Formula; Functional; Result
film of cubic Co2MnSi(110) on hexagonal LiO(11-20); r2SCAN+rVV10; "shortest interatomic distance across the interface 1.84 angstrom; interface dipole Δ 1.67 eV"
hexagonal MoSe2(0001) on top of hexagonal Li3P(10-10); r2SCAN+rVV10 with HSE06 band edges; "valence band offset ΔEv (positive if lower in Li3P) -0.70 eV; conduction band offset ΔEc (positive if lower in Li3P) -0.58 eV"